According to HSE06-D3(BJ) on r2SCAN+rVV10 geometries, a single H₂ molecule on a suspended graphene membrane with a nanopore left by one missing six-membered ring and 6 nitrogen atoms replacing the rim carbons (remark: r2SCAN+rVV10 missed its lab check on the few such cases measured; one such state, which may not be the lowest) has an energy relative to the free gas (dissociated and chemisorbed) of -1.85 eV.